Simulation summary

a freestanding ZrO2 membrane with (001) faces and 6 cation layers, derived from the polar oIII polymorph (Pca2_1) (polar axis: c, substitution: O → 2 F, substitutions per face per cell: 2, cell area: 27 Å², face labels: by as-cut polarization) was studied in r2SCAN+rVV10 (remark: not checked against measurements; the film left that phase as it relaxed, and what it became depends on the search), where its mean bond length of F bound to 2 cations (at the polarization's positive face) equals 2.12 Å, its mean Bader charge of F bound to 2 cations (at the polarization's positive face) equals -0.75 e, its mean bond length of O bound to 3 cations (at the polarization's positive face) equals 2.08 Å and its mean Bader charge of O bound to 3 cations (at the polarization's positive face) equals -1.29 e.
Within r2SCAN+rVV10, a free-standing (111) film of 8 cation layers cut from polar orthorhombic (Pca21) HfO2 (polar axis c, with 4 × (O replaced by 2 F) on each face per 45 Å² cell) (remark: not checked against measurements) is found to have a mean bond length of F bound to 2 cations (inside the film) of 2.13 Å and a mean Bader charge of F bound to 2 cations (inside the film) of -0.78 e.
Within r2SCAN+rVV10, a freestanding Hf0.5Zr0.5O2 membrane with (100) faces and 6 cation layers, derived from the polar oIII polymorph (Pca2_1) (P ∥ c, alt. Hf/Zr planes, O swapped for 2 F on both sides, 1× per side per 26 Å²) (remark: not checked against measurements) is found to have a mean bond length of F bound to 2 cations (at the polarization's positive face) of 2.12 Å, a mean Bader charge of F bound to 2 cations (at the polarization's positive face) of -0.76 e, a mean bond length of O bound to 2 cations (at the polarization's positive face) of 1.95 Å, a mean Bader charge of O bound to 2 cations (at the polarization's positive face) of -1.17 e, a mean bond length of O bound to 3 cations (at the polarization's positive face) of 2.13 Å and a mean Bader charge of O bound to 3 cations (at the polarization's positive face) of -1.34 e.